Simulation summary

Task: estimate the r2SCAN result for interstitial Pd (Pd_{i}) diffusion in tantalum in Im-3m, #229 (remark: this method missed its lab check).
Answer: maximum saddle-point energy along the path, referenced to the guest atom on a substitutional site 4.19 eV

Q: What does r2SCAN give for Si migration by the interstitial mechanism in Hf in P63/mmc (remark: this method missed its lab check)?
A: The maximum saddle-point energy along the path, referenced to the guest atom on a substitutional site is 2.40 eV.